Simulation summary

ZrCd6O8 (Fm-3m, cubic), under 2 GPa by hybrid DFT (HSE06) → calculated VBM–CBM gap 1.6 eV